## a-Si$_{3}$N$_{4}$ with 4.3 NH$_{2}$/nm² and 4.3 NH/nm², etch step (*N)2SiF2 + HF(g) → (*N)SiF3 + *NH (HF breaking the Si-N back bond, with a neighbouring group of the surface as the proton's relay; once the site has reacted with 1 HF; the site also has a dative bond to *NH), at the Si that starts bonded to F at 1.64, F at 1.68, N at 1.86, N at 1.96 and N at 1.97 Å, whose 1.86 Å bond breaks, 1.16 nm² cell
RPBE//r²SCAN+rVV10 results
remark: r2SCAN+rVV10 missed its lab check on barriers; its edge-sharing tetrahedra may be unusually reactive; one patch of a glass that a learned potential made; one site of one small amorphous model; the surface is metastable, as it has a lower form
activation barrier (from the adsorbed state): 0.97 eV
transition-state energy (relative to the separated reactants): 0.49 eV

## hydrogen-covered silicon (001)-2×1 surface containing nonrebonded SB steps, reaction BH3(g) + H* → BH2* + H2(g) (exchange with a surface group; the two bonds swap partners) at a surface Si atom at a step's edge, 4.73 nm² cell
ωB97M-V//r²SCAN+rVV10 with a CCSD(T) cluster correction results
remark: not checked against measurements; a higher saddle may lie on the way; the saddle covers only a later part of the step
activation barrier (from the adsorbed state): 0.80 eV
transition-state energy (relative to the separated reactants): 0.19 eV
reverse barrier (from the adsorbed products): 0.14 eV

## amorphous SiO2 with 4.1 OH per nm², etch step (*O)2Si(OH)2 + HCl(g) → (*O)2SiCl(OH) + H2O(g) (HCl replacing OH), at a site where one Si atom starts bonded to O at 1.60, O at 1.63, O at 1.64, O at 1.64 Å, 1.45 nm² cell
RPBE//r²SCAN+rVV10 results
remark: r2SCAN+rVV10 missed its lab check on barriers; one patch of a glass that a learned potential made; one site of one small amorphous model; the surface is metastable, as it has a lower form
activation barrier (from the adsorbed state): 1.11 eV
transition-state energy (relative to the separated reactants): 1.14 eV
reverse barrier (from the adsorbed products): 0.17 eV

## pristine Ru(0001), reaction CoCp2 → Co(C5H5)* + C5H5* (CoCp2 = bis(cyclopentadienyl)cobalt), 1.01 nm² cell
rev-vdW-DF2//r²SCAN+rVV10 results
remark: r2SCAN+rVV10 missed its lab check on barriers; a higher saddle may lie on the way; an unconfirmed saddle
activation barrier (from the adsorbed state): 0.63 eV
transition-state energy (relative to the separated reactants): -1.02 eV